Calculated properties

Within hybrid DFT (HSE06), an O vacancy near the interface of amorphous Al2O3 on amorphous InGa3Zn2O8 (3.0 Å into the amorphous Al2O3 from interface 1, at a site bonded to 3 Al, Fermi level at the VBM of amorphous InGa3Zn2O8, against O2 molecules) (remark: one site in one model; not checked against measurements) is found to have a defect formation energy in charge state +1 of 3.06 eV and a defect formation energy in charge state 0 of 5.75 eV.